First-principles data

| compound | case | theory | remark | result |
|---|---|---|---|---|
| monoclinic hafnium dioxide | defect pair of zirconium incorporated on the hafnium sublattice and zirconium incorporated on the hafnium sublattice, spin state with total moment 0 μB for defect charge 0 and 1 μB for defect charge -1 | DD-r²SCAN | such values missed their lab check | vertical defect-to-conduction-band transition energy, initial charge -1 1.58 eV |
| bare InP(110) | C atom (in CH3; bonded to 3 H, and to In of the surface) of the adsorbed product of the step AlMe3 → AlMe2* + Me*, coverage 0.68 per nm² | r²SCAN ΔSCF on r²SCAN+rVV10 geometries | its lab check passed, but had no case like this; the product may have lower forms | C 1s core-level binding energy (CLBE, from the surface's pre-adsorption vacuum level, aligned to one measured peak) 287.84 eV |
| an extra Mo atom in amorphous Y2Si2O7 | charge +1, Fermi level at mid-gap, mean over cells' lowest sites | DD-PBE0 on r²SCAN geometries | not checked against measurements; a learned potential made the glass | incorporation energy relative to an isolated Mo atom -2.75 eV |
| the transition state for diffusion of N into the Sc-terminated ScSi(010) surface | axes c < a < b, the most weakly bound atom of an adsorbed layer of 10.3 N atoms/nm² (6 per cell), with the others left on the surface, between its most stable site up to 2.15 Å deep and that 2.15 to 4.3 Å deep | rev-vdW-DF2 | - | height of the nitrogen atom over the uppermost atoms of the pristine surface -1.79 Å; r(N–nearest Si) 1.81 Å; r(N–nearest Sc) 2.15 Å; nearest-neighbor N–N distance between this atom and the rest of the layer 3.16 Å; Bader net atomic charge Q(N) -2.07 e |